First-principles data

We ran r2SCAN+rVV10 on FeN2F2 (space group C2/m, monoclinic) and found that its mean Bader charge (Fe) is 1.57 e, its mean Bader charge (N) is 0.00 e and its mean Bader charge (F) is -0.78 e. We ran r2SCAN meta-GGA on Hf2V4Al3C3 (space group C2/c, monoclinic) and found that its mean Bader charge (Hf) is 1.60 e, its mean Bader charge (V) is 1.03 e, its mean Bader charge (Al) is -0.55 e and its mean Bader charge (C) is -1.90 e. When Tl5I4Cl (space group I4) is calculated with r2SCAN+rVV10, the mean Bader charge (Tl) is 0.61 e, the mean Bader charge (I) is -0.58 e and the mean Bader charge (Cl) is -0.73 e. We ran r2SCAN meta-GGA on BaSr2Hf2O7 (space group I4/mmm, tetragonal) and found that its mean Bader charge (Ba) is 1.57 e, its mean Bader charge (Sr) is 1.60 e, its mean Bader charge (Hf) is 2.66 e and its mean Bader charge (O) is -1.44 e. We ran r2SCAN+rVV10 on Tl3Sc3HfTe8 (space group R-3m, rhombohedral) and found that its mean Bader charge (Tl) is 0.51 e, its mean Bader charge (Sc) is 1.69 e, its mean Bader charge (Hf) is 1.88 e and its mean Bader charge (Te) is -1.06 e. When Mn2Co4Zn2C (space group I4/mmm, tetragonal) is calculated with r2SCAN meta-GGA, the mean Bader charge (Mn) is 0.61 e, the mean Bader charge (Co) is 0.00 e, the mean Bader charge (Zn) is 0.04 e and the mean Bader charge (C) is -1.29 e. When MnInGaS4 (space group R3m, rhombohedral) is calculated with r2SCAN+rVV10, the mean Bader charge (Mn) is 1.20 e, the mean Bader charge (In) is 1.44 e, the mean Bader charge (Ga) is 1.29 e and the mean Bader charge (S) is -0.98 e. When CuAuSe2 (space group C2/m, monoclinic) is calculated with r2SCAN+rVV10, the mean Bader charge (Cu) is 0.51 e, the mean Bader charge (Au) is 0.06 e and the mean Bader charge (Se) is -0.28 e. When YAgAl2 (space group Cmcm, orthorhombic) is calculated with r2SCAN meta-GGA, the mean Bader charge (Y) is 1.56 e, the mean Bader charge (Ag) is -1.85 e and the mean Bader charge (Al) is 0.14 e. When Mg14MnZn (space group Amm2, orthorhombic) is calculated with r2SCAN meta-GGA, the mean Bader charge (Mn) is -3.39 e and the mean Bader charge (Zn) is -2.75 e. When Sc2Pt2Al3Ge (space group Cm, monoclinic) is calculated with r2SCAN meta-GGA, the mean Bader charge (Sc) is 1.58 e, the mean Bader charge (Pt) is -3.32 e, the mean Bader charge (Al) is 1.39 e and the mean Bader charge (Ge) is -0.70 e. When MoRh2Pt (space group Amm2) is calculated with r2SCAN meta-GGA, the mean Bader charge (Mo) is 1.11 e, the mean Bader charge (Rh) is -0.25 e and the mean Bader charge (Pt) is -0.60 e. We ran r2SCAN meta-GGA on TiNb2Ir5 (space group Pbam, orthorhombic) and found that its mean Bader charge (Ti) is 1.54 e, its mean Bader charge (Nb) is 1.53 e and its mean Bader charge (Ir) is -0.92 e. When HfZrSi2 (space group Pmn21, orthorhombic) is calculated with r2SCAN meta-GGA, the mean Bader charge (Hf) is 1.36 e, the mean Bader charge (Zr) is 1.34 e and the mean Bader charge (Si) is -1.35 e. We ran r2SCAN meta-GGA on tetragonal YOF (space group P4/nmm, tetragonal) and found that its mean Bader charge (Y) is 2.26 e, its mean Bader charge (O) is -1.40 e and its mean Bader charge (F) is -0.86 e. When MgScRhO4 (space group Imma, orthorhombic) is calculated with r2SCAN meta-GGA, the mean Bader charge (Mg) is 1.75 e, the mean Bader charge (Sc) is 2.08 e, the mean Bader charge (Rh) is 1.31 e and the mean Bader charge (O) is -1.28 e. When CrNiPt (space group Imm2) is calculated with r2SCAN meta-GGA, the mean Bader charge (Cr) is 0.95 e, the mean Bader charge (Ni) is -0.05 e and the mean Bader charge (Pt) is -0.90 e. When SrLa3As4 (space group P2/c) is calculated with r2SCAN+rVV10, the mean Bader charge (Sr) is 1.42 e, the mean Bader charge (La) is 1.67 e and the mean Bader charge (As) is -1.61 e. When Ba2IrTaO6 (space group Fm-3m, cubic) is calculated with r2SCAN meta-GGA, the mean Bader charge (Ba) is 1.59 e, the mean Bader charge (Ir) is 1.52 e, the mean Bader charge (Ta) is 2.91 e and the mean Bader charge (O) is -1.27 e. We ran r2SCAN+rVV10 on FrCuPuTe3 (space group Cmcm) and found that its mean Bader charge (Fr) is 0.78 e, its mean Bader charge (Cu) is 0.19 e, its mean Bader charge (Pu) is 1.60 e and its mean Bader charge (Te) is -0.86 e. When CoPtZnAl (space group F-43m, cubic) is calculated with r2SCAN meta-GGA, the mean Bader charge (Co) is -0.30 e, the mean Bader charge (Pt) is -2.17 e, the mean Bader charge (Zn) is 0.44 e and the mean Bader charge (Al) is 2.03 e. When BaSrMgS3 (space group Pnma, orthorhombic) is calculated with r2SCAN+rVV10, the mean Bader charge (Ba) is 1.45 e, the mean Bader charge (Sr) is 1.55 e, the mean Bader charge (Mg) is 1.66 e and the mean Bader charge (S) is -1.55 e. We ran r2SCAN+rVV10 on USCl9 (space group P212121, orthorhombic) and found that its mean Bader charge (U) is 2.50 e, its mean Bader charge (S) is 1.00 e and its mean Bader charge (Cl) is -0.39 e. We ran r2SCAN meta-GGA on orthorhombic Sc2W3O12 and found that its mean Bader charge (Sc) is 2.22 e, its mean Bader charge (W) is 3.00 e and its mean Bader charge (O) is -1.12 e.